Calculated properties

InBiTe2 in R3m, (11-20) surface, 13.1 Å film
functional: HSE06
ionisation energy: 4.73 eV

Ga6Te5Se in #8
functional: r2SCAN+D3(BJ)
me*: 0.26 mₑ

In3AlRh2Ir2Fe4Hf4 in #42
functional: rev-vdW-DF2
N(E) within ~0.4 eV of EF: 0.399 states/eV per atom

InGaAlSb3 in P3m1, Pb substituting for In (site 1 of 2), 1 in 6
functional: r2SCAN
remark: doubtful
energy of substitution: 1.10 eV

Mn5B2Ge in #69, Vac_Ge^0, 32 atoms per supercell, pure elements as reference
functional: MACE-MPA-0 (machine-learned potential)
energy of formation: 1.79 eV

CaCuSb in P63/mmc, neutral Ca vacancy, 24-atom cell, from the pure elements
functional: PBEsol
energy of formation: 3.35 eV

Al6SbPAs4 in #8
functional: PBEsol
cell volume per atom: 23.4 Å^3/atom

W4S6TeSe in #6
functional: LDA
me*: 0.42 mₑ

GaPdRhMg in #216, Vac_Pd^0, 32 atoms per supercell
functional: OFR2
N(E) within ~0.4 eV of EF: 0.358 states/eV per atom

Nb2TaN3 in #164, Zr_Nb (site 1 of 2), sublattice concentration 1/16
functional: PBEsol
N(E) within ~0.4 eV of EF: 0.222 states/eV per atom

Al6AsSb5 in #5
functional: TPSS
remark: doubtful: it includes the strain energy of another functional's geometry
formation energy from the elements: -0.18 eV atom⁻¹

Zr2I2BrCl in #1
functional: vdW-DF3-opt1
cell volume per atom: 28.5 Å^3/atom

chalcopyrite CdGeP2 in I-42d, Bi substituting for Ge, 1 in 10
functional: HSE06
a-axis length: 5.788 Å
lattice parameter c: 11.01 Å
average distance from the dopant site to its 4 nearest neighbors: 2.659 Å
change in average atomic volume: 2.497 %

W3NbS6Te2 in #8, Vac_S^0 (site 2 of 6), 24 atoms per supercell, pure elements as reference
functional: r2SCAN
remark: doubtful: it includes the strain energy of another functional's geometry
energy of formation: 3.27 eV

GaRh2Hf in #123, N_i^0, 32 atoms per supercell, pure elements as reference
functional: r2SCAN+SOC
remark: doubtful: it includes the strain energy of another functional's geometry
energy of formation: 0.38 eV

(100) ordered CdS0.4Se0.6 surface in #5, 18.9 Å slab
functional: r2SCAN+rVV10
electron affinity: 5.03 eV

KGaPo2 in I4/mcm, (100) surface, 8.7 Å film
functional: HSE06
calculated VBM–CBM gap: 1.87 eV

Ga12Te3Se3S4 in P2/m
functional: vdW-DF2
remark: doubtful: it includes the strain energy of another functional's geometry
formation energy from the elements: -0.21 eV atom⁻¹

(100) GaSrSb surface in #62, 12.1 Å slab
functional: PBEsol
vacuum work function: 3.99 eV

Ru3TaB in #221, W_Ta, sublattice concentration 1/8
functional: rMS-RPBEl
N(E) within ~0.4 eV of EF: 0.304 states/eV per atom

Zr3Al2Zn3N8 in #8, C_N (site 5 of 6), sublattice concentration 1/16
functional: r2SCAN+rVV10
total spin moment ms of the cell: 1 Bohr magnetons
largest on-site spin moment: 0.416 Bohr magnetons

Pt2Ni3Al5 in P4/mmm
functional: PBEsol
N(E) within ~0.2 eV of EF: 0.391 states/eV per atom

α-antimony(III) telluride, Mn_Sb, sublattice concentration 1/14
functional: rVV10
total spin moment ms of the cell: 4 Bohr magnetons
largest on-site spin moment: 3.902 Bohr magnetons

hexagonal cesium tetrafluoroaluminate, Sn_Al, sublattice concentration 1/6
functional: LDA
remark: doubtful: it includes the strain energy of another functional's geometry
energy of substitution: 6.65 eV

wurtzite AlP in P63mc
functional: r2SCAN
a-axis length: 3.862 Å
lattice parameter c: 6.346 Å
ρ_calc: 2.348 g cm⁻³
avg. NN distance rNN: 2.367 Å
shortest interatomic distance: 2.367 Å
lab value: AlP (cubic, F-43m): density = 2.4 g/cm³ (300 K)

HfSc3 in #59
functional: r2SCAN
cell volume per atom: 23.9 Å^3/atom

(11-20) barium fluorosilicate surface in #166, 3.6 Å slab
functional: HSE06
calculated VBM–CBM gap: 8.40 eV

MnCrNb2 in #123, Cr_Nb^0, 32 atoms per supercell
functional: r2SCAN
N(E) within ~0.4 eV of EF: 0.675 states/eV per atom

CuPt7 in #225, Sb_Pt (next to 2 Cu and 10 Pt), sublattice concentration 1/28
functional: r2SCAN
N(E) within ~0.4 eV of EF: 0.998 states/eV per atom

Ca3SiN3 in #148
functional: PBEsol
cell volume per atom: 15.2 Å^3/atom

CuIrMo6 in #200, Vac_Ir^0, 32 atoms per supercell, pure elements as reference
functional: PBEsol
energy of formation: 3.51 eV

NaCs2As in #194
functional: PBEsol
remark: doubtful: it relaxed to a cell whose proportions differ from the given one's by over 8%
cell volume per atom: 38.7 Å^3/atom